Simulation summary

evGW@r2SCAN gives monoclinic magnesium metastannate [C2/m, No. 12] a computed Eg^dir of 5.174 eV.